Simulation summary

Calculations on NaIn$_2$PaTe$_4$ in P2/m with HSE06 hybrid DFT yield a computed electronic band gap of 0.00 eV. With r2SCAN meta-GGA, we obtain for Na$_3$Y$_2$ScS$_6$ in C2/m a NN Sc–S separation of 2.62 Å, a NN Y–S separation of 2.73 Å and a NN Na–S separation of 2.86 Å. With r2SCAN with spin–orbit coupling, we obtain for SrGeI$_4$ in C2/m a spin splitting of the valence band of 0.00 meV, a k-linear spin-splitting coefficient of the valence band of 0.00 eV Å, a conduction band spin-splitting energy of 0.00 meV and a linear spin-splitting coefficient of the conduction band of 0.00 eV Å. With r2SCAN+rVV10, we obtain for Sr2LaPaP4 in P2/m an avg. Bader charge (Sr) of 1.44 e, an avg. Bader charge (La) of 1.70 e, an avg. Bader charge (Pa) of 2.02 e and an avg. Bader charge (P) of -1.65 e. Calculations on Sc$_2$V$_2$Ge$_2$C in I4/mmm with r2SCAN meta-GGA yield a maximum sphere-projected spin moment of 0.83 μB and a total energy of the lowest non-AM ordering minus that of the lowest AM ordering of -65 meV per magnetic atom. With r2SCAN+rVV10, we obtain for VTeSe in P-1 a computed electronic band gap of 0.00 eV. Calculations on RhCu$_2$ in P-3m1 with r2SCAN meta-GGA yield a formation energy per atom of 0.03 eV per atom. With r2SCAN meta-GGA, we obtain for CrFe$_5$ in C2/m a bulk modulus of 153 GPa.